crystal & space group & functional & optical dielectric constant (real part, 633 nm) & imaginary dielectric function ε_2(633 nm) \\
\hline
YbPdAuSi2 & #119 & DFT-r2SCAN & -4.4 & 10 \\